Crystal, Space group, Method, Lowest ω_opt(Γ) (< 0 if imaginary) [1/cm]
BeZnSeTe, P3m1, PET-OMat-S (machine-learned potential), 58.49